Calculated properties

According to PBEsol ΔSCF on r²SCAN+rVV10 geometries, an F atom (bonded to 2 In of the surface; one of 2 alike) of reacted ClF3 (split into Cl (on In and P), 2 × F (on In) and F (on P)) on clean InP(110) (coverage 0.68 × 10¹⁴ cm⁻²) (remark: its lab check passed, but had no case like this; other products may be lower) has a F 1s binding energy (referenced to the vacuum level of the adsorbate-free surface, calibrated to one measured line) of 688.90 eV.

At the r²SCAN ΔSCF on r²SCAN+rVV10 geometries level, an F atom (in C5HF6O2; bonded to C; F-C 1.33 Å; one of 3 alike) of reacted hexafluoroacetylacetone (enol) (split into C5HF6O2 (on Hf) and H (on O)) on monoclinic HfO2 with a fluorinated (001) face carrying bridging fluorine at an areal density of 7.6 nm⁻² (coverage 0.95 × 10¹⁴ cm⁻²) (remark: its lab check passed, but had no case like this; one of several forms of this termination; the surface is metastable, as it has a lower form; other products may be lower) shows a F 1s binding energy (referenced to the vacuum level of the adsorbate-free surface, calibrated to one measured line) of 693.81 eV.